1. NbWSe3Te in P3m1: BEEF-vdW ΔEf -0.51 eV atom⁻¹